Calculations on Na substituting for Ta in amorphous Ta$_4$N$_5$ (mean over sites) with RPBE on r²SCAN geometries (remark: not checked against measurements; a learned potential made the glass) yield an energy of substitution with Na and Ta chemical potentials taken from the bulk elements of 1.06 eV.
With DFT (PBEsol), we obtain for Gd/F co-substituted polar orthorhombic Hf$_{0.5}$Zr$_{0.5}$O$_2$, Gd at 6.25% of the cation sublattice and F at 3.12% of the anion sublattice (stress-free, one quasi-random Hf15Zr15Gd2O62F2 cell, uniform polarization reversal with oxygen crossing the cation planes, through Pbcm) (remark: not checked against measurements) a transition-state energy for polarization switching, relative to the initial polar state of 143.2 meV per formula unit, an energy difference between the reversed and initial states at fixed dopant positions of 0.9 meV per formula unit and a c-axis spontaneous polarization, half the polarization change on switching of 64.9 μC/cm².
Calculations on epsilon-hafnium dihydride (I4/mmm) (r2SCAN structure) with r²SCAN + SOC yield a Fermi velocity averaged over the Fermi surface of 5.70 ×10⁵ m/s.
With DFT (r2SCAN), we obtain for an O atom (neighbours Ga at 1.81 Å (which has 4 O), Ga at 1.86 Å (3 O), In at 2.14 Å (6 O); 3.06 Å from the defect) at an O vacancy (charge 0; the missing O was bonded to 1 Ga and 2 Zn; nearest metals Ga at 1.4 Å, Zn at 1.8 Å, Ga at 2.9 Å, Zn at 3.1 Å and Ga at 3.8 Å) in low-density a-InGaZnO$_4$ model with ρ = 5.53 g·cm⁻³ (remark: not checked against measurements; a learned potential made the glass; with the core hole its sign may differ) an initial-state oxygen 1s core-electron binding energy minus its mean value in the film without defects of -0.56 eV and an initial-state O 1s core-level binding energy shift relative to the same atom in the defect-free structure of -0.42 eV.